Formula & Symmetry & System & Method & Remark & Result \\
\hline
triclinic NbW3Al2N6 & No. 1 & neutral C at an interstitial site, 36-atom cell, from the pure elements & HSE06 & doubtful: it includes the strain energy of another functional's geometry & defect formation energy 0.92 eV \\
Sr3Cu2O7 & I4/mmm & Ca substituting for Sr (9-fold site), 1 in 12 & PBEsol & - & ΔE_sub 0.04 eV \\
c-hafnium(IV) nitride & - & Cr incorporated on the Hf sublattice, 1 in 12 & LDA & - & M_tot per cell 1.999 μ_B; largest on-site spin moment 1.831 μ_B \\
rhombohedral InSbTe2 & No. 160 & (11-20) face, 4.3 Å film & PET-OMat-S (machine-learned potential) & - & surface energy σ 0.15 J/m² \\